Computed values

crystal	functional	remark	reaction energy without zero-point or thermal corrections [eV]	free energy of reaction, ΔG_r, at 200 °C and a partial pressure of 1 bar for each gas [eV]	free energy of reaction, ΔG_r, at 300 °C and a partial pressure of 1 bar for each gas [eV]	free energy of reaction, ΔG_r, at 400 °C and a partial pressure of 1 bar for each gas [eV]
reaction CoCp(CO)2(g) + 6 H2O2(g) → Co(s) + 7 CO2(g) + 17/2 H2(g)	rev-vdW-DF2	this method missed its lab check, putting depositions too far uphill	-16.51	-22.65	-23.60	-24.57